Simulation summary

- tetragonal Fr₄S₅U (I4): r²SCAN shifted to the HSE06 gap + SOC n∞ 2.11, electronic part of the relative permittivity (εel) 4.44, real refractive index (589 nm) 2.37, birefringence Δn at long wavelengths 0.124, Δn at 589 nm 0.224, absorption threshold for vertical transitions at α = 1 μm⁻¹ 2.09 eV
- hexagonal ordered Cs₂.₅Rb₀.₅Bi (P6̄m2): r²SCAN+rVV10 shifted to the HSE06 gap n∞ 2.77, electronic part of the relative permittivity (εel) 7.68, real refractive index (589 nm) 2.75, birefringence Δn at long wavelengths 0.127, Δn at 589 nm 0.201, absorption threshold for vertical transitions at α = 1 μm⁻¹ 0.66 eV
- monoclinic CaFeO₇P₂ (P2₁/c): r²SCAN+U shifted to the HSE06 gap n∞ 1.68, electronic part of the relative permittivity (εel) 2.83, real refractive index (589 nm) 1.70, birefringence Δn at long wavelengths 0.022, Δn at 589 nm 0.022, Abbe number Vd 64
- monoclinic BaNbRbSe₄ (P2₁/m): r²SCAN+rVV10 shifted to the HSE06 gap n∞ 2.34, electronic part of the relative permittivity (εel) 5.48, real refractive index (589 nm) 2.57, birefringence Δn at long wavelengths 0.088, Δn at 589 nm 0.135, absorption threshold for vertical transitions at α = 1 μm⁻¹ 2.79 eV
- FeGa2S4 (I-42m): r²SCAN shifted to the HSE06 gap n∞ 2.27, electronic part of the relative permittivity (εel) 5.15, real refractive index (589 nm) 2.36, birefringence Δn at long wavelengths 0.056, Δn at 589 nm 0.067, Abbe number Vd 18
- monoclinic Cr₂GaO₈Rb (C2/m): r²SCAN shifted to the HSE06 gap n∞ 1.97, electronic part of the relative permittivity (εel) 3.88, real refractive index (589 nm) 2.05, birefringence Δn at long wavelengths 0.046, Δn at 589 nm 0.047, Abbe number Vd 16
- triclinic Cl₆RbTiTl₂ (P1̄): r²SCAN+U+rVV10 shifted to the HSE06 gap n∞ 1.85, electronic part of the relative permittivity (εel) 3.44, real refractive index (589 nm) 1.90, birefringence Δn at long wavelengths 0.024, Δn at 589 nm 0.029, absorption threshold for vertical transitions at α = 1 μm⁻¹ 4.19 eV
- TlNiSO4 (P21/m): r²SCAN+U shifted to the HSE06 gap n∞ 2.18, electronic part of the relative permittivity (εel) 4.75, real refractive index (589 nm) 2.83, birefringence Δn at long wavelengths 0.961, Δn at 589 nm 2.269, absorption threshold for vertical transitions at α = 1 μm⁻¹ 2.22 eV
- LiCuFeO4 (Imma): r²SCAN+U shifted to the HSE06 gap n∞ 2.45, electronic part of the relative permittivity (εel) 5.99, real refractive index (589 nm) 2.71, birefringence Δn at long wavelengths 0.692, Δn at 589 nm 0.819, absorption threshold for vertical transitions at α = 1 μm⁻¹ 2.50 eV
- tetragonal F₅K₃Zn (I4/mcm): r²SCAN shifted to the HSE06 gap n∞ 1.42, electronic part of the relative permittivity (εel) 2.01, real refractive index (589 nm) 1.42, birefringence Δn at long wavelengths 0.004, Δn at 589 nm 0.005, Abbe number Vd 92
- cubic ferric fluoride (Fd3̄m): r²SCAN+U shifted to the HSE06 gap n∞ 1.44, electronic part of the relative permittivity (εel) 2.08, real refractive index (589 nm) 1.46, Abbe number Vd 31, absorption threshold for vertical transitions at α = 1 μm⁻¹ 5.04 eV, calculated blueshift of the absorption onset from the bandgap 0.17 eV [measured: FeF3 (rhombohedral, R-3c): refractive index = 1.54 (single crystal, at 525 nm)]
- Na2Al2Te3S (C2): r²SCAN+rVV10 shifted to the HSE06 gap n∞ 2.31, electronic part of the relative permittivity (εel) 5.33, real refractive index (589 nm) 2.46, birefringence Δn at long wavelengths 0.111, Δn at 589 nm 0.136, Abbe number Vd 12